Simulation summary

[HSE] ordered GeS0.5Se0.5, 2D slab, +0.5% equibiaxial in-plane strain: calculated minimum vertical band gap = 1.561 eV
[GW (G0W0@PBE)] CuAu-ordered Ga2PAs (P-4m2): calculated minimum vertical band gap = 1.662 eV; vs measured: GaP0.5As0.5 (alloy, F-43m): smallest direct gap = 2.04 eV (polycrystal, 1e+17 carriers per cm³, 300 K, electroreflectance)
[PBEsol+D3(BJ)] AuKF4 (I4/mcm): calculated minimum vertical band gap = 2.358 eV
[optB88-vdW] SnGeBi2Te5 (R3m): calculated minimum vertical band gap = 0.402 eV